Calculated properties

Q: What does r2SCAN give for Sr2P2TeO9 (P-1, triclinic)?
A: The hole mass 16° off the (010) normal is 3.0 m_0, the m_h* at 8° from [10−1] is 6.2 m_0 and the m_h* at 10° from [111] is 14 m_0.

Q: What does r2SCAN give for GdFeSi (P4/nmm, tetragonal)?
A: The atomic volume is 18.4 Å^3/atom.

Task: estimate the r2SCAN result for Ca2CuZn7 (P-4m2, tetragonal).
Answer: formation energy -0.22 eV atom⁻¹

Q: What does r2SCAN give for NaPdH3 (Pm-3m, cubic)?
A: The unscreened Drude plasma frequency ħω_p is 6.83 eV, the lowest plasmon energy is 4.46 eV, the optical transparency window width ΔE above the plasmon is 0.40 eV, the −Re(ε)/Im(ε) at a wavelength of 633 nm is 0.39, the solar-weighted absorptance of an optically thick sample is 24 % and the luminous transmittance T_lum for a 10 nm thin film is 32 %.

Task: estimate the r2SCAN result for Zn7Ga (I4/mmm, tetragonal).
Answer: ω_p 10.99 eV, root-mean-square Fermi velocity 15.5 ×10⁵ m/s, ρ_0λ product 6.40 ×10⁻¹⁶ Ω m², minimum unscreened plasma frequency 10.82 eV, ω_p,max 11.08 eV and resistivity–mean free path product along the best axis 6.34 ×10⁻¹⁶ Ω m²

Task: estimate the r2SCAN result for BaPd5Ga3 (Cmcm).
Answer: reflectance (λ = 450 nm) 53 %, reflectance (λ = 550 nm) 58 %, reflectance (λ = 633 nm) 59 % and reflectance (λ = 650 nm) 60 %

As measured, ZrS2 (P-3m1) has a band gap of 1.68 eV (n-type).
Q: What does HSE06 give for ZrS2 (I4/m, tetragonal)?
A: The theoretical minimum direct band gap is 2.00 eV and the theoretical E_g (with SOC) is 1.97 eV.

Task: estimate the r2SCAN result for MoPt6In (P4/mmm, tetragonal).
Answer: ε″ (interband, 3 eV) 20 and ε″ (interband, 5 eV) 6.4

Q: What does r²SCAN+rVV10 give for AuSb2 (Cmcm)?
A: The mean Bader charge on gold atoms is -0.65 e and the mean Bader charge on antimony atoms is 0.33 e.

Q: What does r2SCAN give for Ca3PdIn3Ge2 (P-62m, hexagonal)?
A: The worst-axis ρ_0λ is 34.2 ×10⁻¹⁶ Ω m².

Q: What does r2SCAN give for ZnTaO3 (P-1, triclinic)?
A: The energy spacing of the two uppermost valence bands is 1.22 eV.

Task: estimate the r²SCAN+rVV10 result for La6CSe5 (C2/m, monoclinic).
Answer: mean Bader charge on lanthanum atoms 1.57 e, mean Bader charge on carbon atoms -2.16 e and mean Bader charge on selenium atoms -1.45 e

Q: What does r²SCAN+U give for PbBiPuO6 (P-31c, trigonal)?
A: The EFG V_zz (Pb) is 4.30 ×10²¹ V/m², the (V_xx − V_yy)/V_zz at the Pb site is 0.01, the EFG V_zz (Bi) is 2.45 ×10²¹ V/m², the (V_xx − V_yy)/V_zz at the Bi site is 0.01, the Bi quadrupolar coupling constant C_Q (absolute value) is 25.0 MHz and the highest ν_NQR(Bi) is 4.16 MHz.

Q: What does r2SCAN give for InNbB2O6 (Pmn21, orthorhombic)?
A: The energy above the convex hull is 55 meV/atom, the atomization energy per atom is 6.25 eV atom⁻¹ and the mass density is 3.83 g/cc.

Q: What does r2SCAN give for Ca4Ag3Au2 (P-3m1, trigonal)?
A: The ε″ (interband, 3 eV) is 3.9 and the ε″ (interband, 5 eV) is 4.0.

Task: estimate the r2SCAN result for Ag4Zn (I4/m, tetragonal).
Answer: formation energy -0.01 eV atom⁻¹

Task: estimate the r2SCAN result for DyMnGe (Pnma, orthorhombic).
Answer: average Bader volume per Dy atom 17.5 Å^3, average Bader volume per Mn atom 16.3 Å^3 and average Bader volume per Ge atom 25.4 Å^3

Task: estimate the r2SCAN result for Y3Au2Ga4 (C2/m, monoclinic).
Answer: density of states at the Fermi energy including spin-orbit interaction 0.32 per eV per atom

Q: What does r2SCAN give for La2Pd6BSb (R-3m, rhombohedral)?
A: The La 5d contribution to N(E_F) in states per eV per La atom is 0.41, the La 4f contribution to N(E_F) in states per eV per La atom is 0.037, the Pd 4d contribution to N(E_F) in states per eV per Pd atom is 0.12, the B 2p contribution to N(E_F) in states per eV per B atom is 0.25, the Sb 5s contribution to N(E_F) in states per eV per Sb atom is 0.011 and the Sb 5p contribution to N(E_F) in states per eV per Sb atom is 0.27.

Q: What does r2SCAN give for FePt3 (Pmmn, orthorhombic)?
A: The logarithmic derivative of the magnetic moment with respect to volume is 0.36 and the bulk modulus B is 242 GPa.

Task: estimate the r²SCAN+U+rVV10 result for InTiVI6 (C2, monoclinic).
Answer: m_e* 5.00 m_0

Q: What does r²SCAN+rVV10 give for Na3Pb2NbSe6 (C2/m, monoclinic)?
A: The Nb–Se nearest-neighbor distance is 2.61 Å, the Na–Se nearest-neighbor distance is 2.90 Å and the Pb–Se nearest-neighbor distance is 2.98 Å.

Task: estimate the r²SCAN+rVV10 result for SrLaCuTeS2 (Cmcm) (remark: elastically unstable).
Answer: mass density 4.83 g/cc

Q: What does r2SCAN give for Ta6Al7 (R-3m, rhombohedral)?
A: The ω_p is 3.64 eV, the root-mean-square Fermi velocity is 3.52 ×10⁵ m/s, the ρ_0λ product is 14.1 ×10⁻¹⁶ Ω m², the minimum unscreened plasma frequency is 3.20 eV, the ω_p,max is 3.84 eV and the resistivity–mean free path product along the best axis is 12.9 ×10⁻¹⁶ Ω m².